hydroxylated m-HfO2(-111) with 2.3 terminal OH, 2.3 bridging OH and 2.3 H2O per nm², surface Hf atom (bonded to 6 O, and to N of the adsorbate; 1.9 Å below the adsorbate-free surface's top heavy atom) beside reacted Hf(NEtMe)4 (turned into C12H33HfN4 (with H from the slab, on Hf and O)), coverage 0.76 per nm² by r2SCAN on r2SCAN+rVV10 geometries (remark: other products may be lower) => Bader atomic charge q(Hf) in the electronic ground state 2.65 e, atoms-in-molecules (AIM) charge on Hf with the core vacancy present and its charge counted 2.75 e